LAK on r2SCAN geometries predicts that a Zn atom (bonded to 4 O; 3.78 Å from the defect) at an O vacancy holding one H (charge -1; as H on metal; the missing O was bonded to 3 In and 2 Zn; nearest metals In at 1.8 Å, Zn at 2.1 Å, In at 2.3 Å, In at 2.8 Å and Zn at 2.9 Å) in amorphous indium zinc oxide with an atomic In:Zn ratio of 1:2 (remark: such values missed their lab check; a learned potential made the glass; it may ionize in a larger cell; metals trap two of the electrons, and in HSE06 such forms are almost never as stable as charge +1) has a ⁶⁷Zn NMR quadrupolar coupling parameter C_Q of 36.8 MHz.
r2SCAN predicts that a Zn atom (bonded to 4 O; 2.60 Å from the defect) at interstitial H (charge +1; as a hydroxyl; nearest metals Zn at 2.3 Å, Zn at 2.4 Å, Zn at 2.5 Å, Zn at 2.6 Å and Zn at 3.1 Å) in amorphous In-Zn oxide (In:Zn = 1:5) (remark: such values missed their lab check; a learned potential made the glass; the sign means little, as η is near 1) has a ⁶⁷Zn NMR quadrupolar coupling parameter C_Q of 12.7 MHz and an asymmetry ηQ of the quadrupole coupling tensor of 0.93.
r2SCAN predicts that a Zn atom (bonded to 4 O; 2.83 Å from the defect) at interstitial H (charge -1; as a hydroxyl; nearest metals Zn at 2.4 Å, Zn at 2.5 Å, Zn at 2.6 Å, Zn at 2.6 Å and Zn at 2.8 Å) in amorphous Ga-Zn oxide (Ga:Zn = 1:5) (remark: such values missed their lab check; a learned potential made the glass; it may ionize in a larger cell; metals trap two of the electrons, and in HSE06 such forms are almost never as stable as charge +1; includes a lasting rearrangement of the glass) has a ⁶⁷Zn NMR quadrupolar coupling parameter C_Q of -27.0 MHz and an asymmetry ηQ of the quadrupole coupling tensor of 0.44.
HSE06 on r2SCAN geometries gives a Zn atom (bonded to 4 O; to 5 O without the defect; 2.73 Å from the defect) at an O vacancy (charge +2; the missing O was bonded to 4 Zn; nearest metals Zn at 2.4 Å, Zn at 2.5 Å, Zn at 2.7 Å, Zn at 2.8 Å and Zn at 3.2 Å) in amorphous Ga-Zn oxide (Ga:Zn = 1:2) (remark: such values missed their lab check; a learned potential made the glass; the sign means little, as η is near 1) a ⁶⁷Zn NMR quadrupolar coupling parameter C_Q of 26.3 MHz.